Calculated properties

Task: estimate the r2SCAN+rVV10 result for interstitial Mo (Moᵢ) in Bi1 Sb1 Te3 in P2/m, #10 (an ordered alloy).
Answer: net atomic charge of Mo from Bader analysis, defect charge state +3 0.89 e, net atomic charge of Mo from Bader analysis, defect charge state +1 0.69 e and net atomic charge of Mo from Bader analysis, defect charge state 0 0.60 e